DFT results

DFT-HSE06 run on interstitial O atom in the vicinity of the a-HfO2/a-SiO2 interface, 5.3 Å into the amorphous HfO2 from interface 1, bonded to 2 O at charge +2, bonded to 3 Hf at charge -2 (remark: one site in one model) finished: spin-only total magnetic moment of the supercell, charge state -1 = 1 μB, d(O–Hf), shortest bond of the O atom, q = -1 = 2.103 Å, atomic charge of O in the intrinsic atomic orbital basis, charge state -1 = -0.61 e, largest atomic Hirshfeld spin population, on O, charge state -1 = 0.49 μB
DFT-HSE06 run on oxygen vacancy (V_O) in the vicinity of the β-Ga2O3(-201)/amorphous Al2O3 interface, 3.1 Å into the amorphous Al2O3 from interface 1, at a site bonded to 3 Al (remark: one site in one model) finished: spin-only total magnetic moment of the supercell, charge state 0 = 0.00 μB, shortest Al–Al internuclear distance across the vacancy with defect charge q = 0 = 3.24 Å
DFT-HSE06 run on As dangling bond (backed by two Ga and one In) with added OH near the interface of Al2O3 on In0.5Ga0.5As(110), 0.6 Å into the In0.5Ga0.5As from interface 1, the upper (110) face of In0.5Ga0.5As against Al2O3 (remark: one site in one model; the passivant doesn't stay bonded at the defect; the defect moves or rebonds away from this site; its depth differs with its charge) finished: spin-only total magnetic moment of the supercell, charge state -2 = 0.00 μB
DFT-HSE06 run on Si dangling bond (backed by two Si and one Ge) with N in place of the Si near the interface of HfO2/SiO2 on Si0.5Ge0.5(001) strained to Si, 0.6 Å into the Si0.5Ge0.5 from interface 1, the upper (001) face of Si0.5Ge0.5 against SiO2 (remark: one site in one model) finished: spin-only total magnetic moment of the supercell, charge state -1 = 1 μB, d(N–Si), shortest bond of the N atom, q = -1 = 1.715 Å, atomic charge of N in the intrinsic atomic orbital basis, charge state -1 = -1.03 e, largest atomic Hirshfeld spin population, on Ge, charge state -1 = 0.33 μB
DFT-HSE06 run on O vacancy near the interface in HfO2/SiO2/Si(001), 4.6 Å into the amorphous HfO2 from interface 3, the second interface of SiO2 with HfO2, at a site bonded to 3 Hf (remark: one site in one model) finished: spin-only total magnetic moment of the supercell, charge state +1 = 1 μB, shortest Hf–Hf internuclear distance across the vacancy with defect charge q = +1 = 3.73 Å, largest atomic Hirshfeld spin population, on Hf, charge state +1 = 0.37 μB
DFT-HSE06 run on defect complex of an oxygen vacancy and an added nitrogen atom near the a-Al2O3/a-InGaZnO4 heterointerface, 1.5 Å into the amorphous InGaZnO4 from interface 1 (remark: one site in one model; the passivant doesn't stay bonded at the defect; its depth differs with its charge) finished: spin-only total magnetic moment of the supercell, charge state +5 = 0.00 μB, d(N–O), shortest bond of the N atom, q = +5 = 1.230 Å, atomic charge of N in the intrinsic atomic orbital basis, charge state +5 = 0.35 e
DFT-HSE06 run on B on Si's site with added H near the interface of pseudomorphic Si0.75Ge0.25 on Si(001), 0.7 Å into the Si from interface 1 (remark: one site in one model) finished: spin-only total magnetic moment of the supercell, charge state 0 = 0.00 μB
DFT-HSE06 run on As vacancy near the heterointerface of In0.5Al0.5As grown pseudomorphically on In0.5Ga0.5As(001), 5.1 Å into the In0.5Al0.5As from interface 1, at a site bonded to 2 Al + 2 In (remark: one site in one model) finished: spin-only total magnetic moment of the supercell, charge state 0 = 1 μB, shortest In–In internuclear distance across the vacancy with defect charge q = 0 = 3.04 Å, largest atomic Hirshfeld spin population, on Al, charge state 0 = 0.28 μB